Computed values

uncovered Mo(110) vs. NH2/NH-terminated amorphous Si3N4 (4.3 and 4.3 per nm² respectively), initial uptake of MoCl5 after the inhibitor 1,3-dimethylimidazol-2-ylidene (100 Pa; a full layer wherever it stays), precursor at 10 Pa by transition-state theory on optB88-vdW//r2SCAN+rVV10 (no better than guessing on published processes) (remark: r2SCAN+rVV10 missed its lab check on sticking probabilities; first steps on ideal surfaces, not a film's selectivity; one patch of a glass that a learned potential made; the limits are for a further step that takes 1 s or no time; the slab has a lower form; this approach missed its lab check on selectivity; uptake on Mo(110) may be too high; uptake on Si3N4 may be too high) => lower bound on log10(r_uptake on Mo(110) / r_uptake on Si3N4) at 550 °C -4.2, upper limit of the log10 uptake-rate ratio Mo(110)/Si3N4 at 550 °C 0.4